Formula	Case	Method	Remark	net spin magnetization summed over all Ag sites [electrons]	net spin magnetization summed over all O sites [electrons]	net spin magnetization summed over all Zr sites [electrons]
monoclinic zirconium(IV) oxide	Ag incorporated on the Zr sublattice, spin-1/2 center with charge +2 and roughly C1 symmetry	PBEsol on HSE06 geometries	a lower, rearranged state exists	0.00	1.03	-0.03